Simulation summary

Ba2AuN (barium gold nitride) (space group R-3m, no. 166) / MACE-MPA-0+D3(BJ) (machine-learned potential) / formation enthalpy: -0.56 eV per atom